Calculated properties

Sn3CuO4, O-site F (FO) (next to 4 Sn) in a sheet, substituted fraction x = 1/16
functional: GGA-PBEsol
ΔE_sub: -0.95 eV

Sc3Rh2In4 (space group P-6), Cd substituting for In (12-fold site), 1 in 12
functional: r2SCAN meta-GGA
ΔE_sub: 0.68 eV